Computed values

| formula | symmetry | system | method | remark | result |
|---|---|---|---|---|---|
| process BiF₃(g) + e⁻ → BiF₂(g) + F⁺(g) + 2e⁻ | - | - | r2SCAN-D4//ωB97X-D3(BJ) | not checked against measurements | reaction threshold energy from thermochemistry at 0 K 21.98 eV |
| TaB2 | P6/mmm | Co migration by the vacancy mechanism, on Ta's site, paired with a vacancy of Ta | PBEsol on r2SCAN geometries | not checked against measurements; an upper bound; activation energies built on it missed their lab check | migration barrier within the (001) plane 4.80 eV; upper bound on the barrier to 3D long-range migration, E_m 6.92 eV; energy of the highest solute–vacancy exchange transition state above the lowest-energy solute–vacancy pair 1.20 eV |
| the reaction N2H4* + CH3O* → CH3OH* + NH2NH* on N-terminated ε-TaN(10-11) | - | - | harmonic transition-state theory on rev-vdW-DF2 | this method missed its lab check on barriers | log10 k_fwd (s⁻¹ per site, unit coverages) at 200 °C 2.4; log10 k_fwd (s⁻¹ per site, unit coverages) at 300 °C 4.3; log10 k_fwd (s⁻¹ per site, unit coverages) at 400 °C 5.5; log10 of the reverse rate constant in s⁻¹ at 300 °C, per site at unit coverages 6.5 |
| non-crystalline Ga₂O₃ | - | Ga atom (neighbours O at 1.77, 1.82, 1.87 and 1.88 Å; nearest metal Ga at 2.80 Å; 5.43 Å from the defect) at an O vacancy holding one H (charge 0; as H on metal; the missing O was bonded to 3 Ga; nearest metals Ga at 1.7 Å, Ga at 1.8 Å, Ga at 2.4 Å, Ga at 3.0 Å and Ga at 3.2 Å) | LAK on r2SCAN geometries | not checked against measurements; a learned potential made the glass; the isotropic part lacks core polarization; this form is never the stable one in HSE06 | A_iso(⁶⁹Ga) 27.3 MHz; principal value of A(⁶⁹Ga) with the smallest magnitude 25.4 MHz; ⁶⁹Ga HFC tensor principal value of intermediate magnitude 25.7 MHz; gallium-69 principal hyperfine parameter A of largest magnitude 30.8 MHz |
| HCl + Ti(OH)₃(OSi(OH)₃) → Si(OH)₄ + TiCl(OH)₃ (in water) | - | undissociated solutes at 1 mol L⁻¹ in pure water, no explicit solvent molecules | PBE0-D3(BJ)/SMD//B3LYP-D4 | checked against only a few measurements | Δ_rG(25 °C) -33.8 kJ/mol |
| MoOCl₃ on Si-terminated tetragonal MoSi₂(112) | - | - | rev-vdW-DF2 | some starts fell apart, so it may be short-lived | shortest adsorbate-to-substrate Mo–Si bond distance 2.51 angstrom; shortest Mo(adsorbate)–Mo(surface) bond length 3.10 angstrom; shortest adsorbate-to-substrate Cl–Si bond distance 2.19 angstrom; shortest adsorbate-to-substrate O–Si bond distance 1.66 angstrom; shortest adsorbate-to-substrate O–Mo bond distance 2.20 angstrom; max. Mo-Cl bond length (adsorbate) 2.68 angstrom |
| S_Al at the Σ5 (210)[001] STGB of CsCl-type NiAl | - | 1 solute atom per 0.73 nm² | DFT-PBEsol | not checked against measurements | minimum segregation energy over all sites, relative to a substitutional site in bulk NiAl (negative if bound) -1.64 eV |
| I_Se in free-standing monolayer 2H-MoSe₂ | - | - | hybrid DFT (HSE06) | a lower bound, as the guest's own compounds aren't counted; not checked against measurements | neutral defect formation energy under Mo-rich conditions, with μ_I referenced to solid I 0.88 eV; neutral defect formation energy under Se-rich conditions, with μ_I referenced to solid I 2.04 eV |
| gas-phase reaction BMe2(OPh) → BMe2 + OPh | - | - | a collision-limit estimate on PBE0-D3(BJ) | not checked against measurements | log10 k_∞ (s⁻¹), upper bound, 200 °C -32.9; log10 k_∞ (s⁻¹), upper bound, 300 °C -23.7; log10 k_∞ (s⁻¹), upper bound, 400 °C -17.2 |
| 4H-SiC | - | interstitial Ti, net magnetization 1 μB (q = +3), 2 μB (q = +2) | hybrid DFT (HSE06) | the carrier changes its orbital on the way; such barriers missed their lab check, and real ones can be far lower | activation barrier for capture of an electron at charge +3, Marcus model 2.37 eV; Marcus activation energy for hole capture by the defect in charge state +2 0.07 eV |
| isolated neutral K–Pb diatomic system | - | lowest electronic state found, relative to the separated-atom limit | scalar-relativistic MP2 | not checked against measurements; lacks spin-orbit coupling, which matters here | interaction potential at an internuclear distance of 1.6 Å 21.38 eV; interaction potential at an internuclear distance of 1.8 Å 10.76 eV; interaction potential at an internuclear distance of 2 Å 5.446 eV; interaction potential at an internuclear distance of 2.2 Å 2.424 eV; interaction potential at an internuclear distance of 2.4 Å 0.623 eV; interaction potential at an internuclear distance of 2.6 Å -0.398 eV |
| dissociation of adsorbed SiHCl into SiCl* and H* on Si-terminated CoSi₂(111) | - | - | rev-vdW-DF2 | this method missed its lab check | forward barrier E_a,fwd, referenced to the adsorbed reactant 0.88 eV |